{"compound": "CuGaN2Rb", "space_group": "P-4m2", "system": "[001] axis strained uniaxially by +3%", "method": "DFT-LDA", "density of states within about 0.2 eV of the Fermi level [states/eV per atom]": 0.799, "energy relative to the unstrained cell [meV/atom]": 3.296}
{"compound": "AlAuSe2", "space_group": "P3m1", "method": "LAK", "density of states within about 0.2 eV of the Fermi level [states/eV per atom]": 0.151, "mean Fermi velocity [10⁵ m/s]": 2.693}